Simulation summary

Calculations on the (11-20) surface of In2Ga3As5 (R3m) (6.2 Å film) with LDA (remark: doubtful: it includes the strain energy of another functional's geometry) yield an E_surf of 0.72 J m⁻².
Calculations on alpha-Al with PBEsol yield a bulk modulus B0 of 82 GPa. In experiments on Al (Fm-3m), the bulk modulus is 77 GPa (fcc).
With PBEsol, we obtain for a Nb dopant on a Ta site (NbTa) (site 2 of 3) in monoclinic HfTa2C3 (P2/m) (25% Nb) a DOS within ~0.4 eV of EF of 0.285 states/eV per atom.
Calculations on rhombohedral PbGeCSi (R3m) with PET-OMat-S (machine-learned potential) yield a bulk modulus B0 of 71 GPa.
With LDA, we obtain for H5AsP2O10 (P-1) (remark: doubtful) a harmonic mean of the directional hole effective masses of 6.335 m0.
Calculations on the (110) surface of zinc-blende AlAs (F-43m) (6.1 Å film) with PET-OMat-S (machine-learned potential) yield an E_surf of 0.74 J m⁻².
Calculations on the neutral N vacancy (VN) (site 1 of 8) in monoclinic ordered Sn1.5Ge0.5SiN4 (Pm) (28-atom cell, from the pure elements) with SevenNet-0 (machine-learned potential) yield a formation enthalpy of 2.86 eV.
With r2SCAN, we obtain for the (0001) surface of C40 VSi2 (P6422) (8.5 Å film) a total magnetic moment per atom of 0.29 Bohr magnetons per atom.
With RPBE, we obtain for a (001)-cut slab of CoAl (about 12 Å thick (on the ordered crystal's own axes), with Ag for the outermost Al) a DOS within ~0.2 eV of EF of 0.906 states/eV per atom, an electron spin polarization in an energy window around EF of -48.47 % and a highest spin magnetic moment among all atomic sites of 1.403 μ_B.
Calculations on the (110) surface of ZrGeTe4 (Cmc21) (3.8 Å film) with PBEsol yield an E_surf of 0.47 J m⁻².
With AM05, we obtain for a Hf dopant on an Y site (HfY) in hexagonal LiYGa4 (P-6m2) (16.7% Hf) (remark: doubtful) a DOS within ~0.4 eV of EF of 0.186 states/eV per atom.
Calculations on a neutral Cd vacancy (site 3 of 4) in Cd4Zn2S3Se3 (P3m1) (36-atom cell, from the pure elements) with PBEsol yield a formation enthalpy of 2.96 eV.
With optB88-vdW, we obtain for Au (Im-3m) a calculated bandgap energy of 0.00 eV. Experimentally, Au (Fm-3m) has a band gap of 0 eV (a metal, no gap).
Calculations on hcp Y (P63/mmc) with PBE (remark: doubtful) yield an average electron speed at the Fermi level of 2.673 10⁵ m/s.
Calculations on a two-dimensional crystal of orthorhombic GaTeCl (Pnnm) (2 layers) with r2SCAN+D3(BJ) yield an E_vac − E_CBM of 4.19 eV.
With WC, we obtain for AgBiO3 (R-3) (remark: doubtful) a DOS within ~0.4 eV of EF of 0.241 states/eV per atom.
Calculations on a two-dimensional crystal of tetragonal FeTe (P4/nmm) (2 layers) with rev-vdW-DF2 yield a DOS within ~0.2 eV of EF of 0.674 states/eV per atom, an electron spin polarization in an energy window around EF of 11.10 % and a highest spin magnetic moment among all atomic sites of 1.992 μ_B.
Calculations on the neutral Al vacancy (VAl) (4-fold site) in rhombohedral Al2NP (R3m) (under -1.5% of biaxial strain in the (0001) plane (on the ordered crystal's own axes), 28-atom cell, from the pure elements) with LDA (remark: doubtful: it includes the strain energy of another functional's geometry) yield a formation enthalpy of 1.28 eV.
With r2SCAN, we obtain for the (001) facet of orthorhombic InCl (Cmcm) (11.3 Å film) an E_vac − E_CBM of 3.22 eV.
Calculations on the (110) facet of B2 AlPd (8.6 Å film) with PBEsol yield an E_surf of 1.37 J m⁻².
With PBEsol, we obtain for a Ge dopant on a Ga site (GeGa) in rhombohedral CuGaS2 (R-3m) (1 in 7) a ΔE_sub of 0.42 eV.
Calculations on the (110) facet of cubic PtNiSi (F-43m) (7.8 Å film) with PBE yield a DOS within ~0.2 eV of EF of 0.545 states/eV per atom.
With optB86b-vdW, we obtain for monoclinic ordered Hf0.5Ti0.5GeSi (C2) a DOS within ~0.2 eV of EF of 0.353 states/eV per atom.
Calculations on the (10-10) facet of hexagonal Pb2CGe (P63mc) (7.1 Å film) with PBE yield a DOS within ~0.2 eV of EF of 0.502 states/eV per atom.
With PBE+D3(BJ), we obtain for neutral Bi on the Te site (BiTe) (next to 3 Bi and 3 Sb) in a sheet of BiSbTe3 (20-atom cell) (remark: doubtful: the moment doesn't fit the electron count, so bands are partly filled on this k-mesh) a M_tot per cell of 0.669 μ_B and a highest spin magnetic moment among all atomic sites of 0.162 μ_B.
Calculations on trigonal HfNb2CN2 (P-3m1) with PET-MAD-S 1.6 (machine-learned potential) yield a second-order elastic constant C44 of 142.3 GPa.
Calculations on the (101) facet of tetragonal SrCo2P2 (I4/mmm) (3.5 Å film) with PBEsol (remark: doubtful) yield a DOS within ~0.2 eV of EF of 0.710 states/eV per atom and an electron spin polarization in an energy window around EF of -36.53 %.
With SevenNet-0 (machine-learned potential), we obtain for FePdPb4 (I422) a volume per atom of 23.8 Å3/atom.
Calculations on the (110) facet of cubic Rb2SiF6 (Fm-3m) (9.1 Å film) with PBE yield an E_surf of 0.17 J m⁻².
Calculations on the (11-20) surface of GeSiCSn (R3m) (11.2 Å film) with SevenNet-l3i5 (machine-learned potential) yield an E_surf of 0.87 J m⁻².
With LDA, we obtain for a neutral Si vacancy in MgSiO3 (R3c) (40-atom cell, from the pure elements) (remark: doubtful: it includes the strain energy of another functional's geometry) a formation enthalpy of 14.30 eV.
Calculations on K4MgNi3F12 (Im-3m) with optB86b-vdW+U (remark: not the ground state) yield a total magnetic moment per atom of 0.30 Bohr magnetons per atom.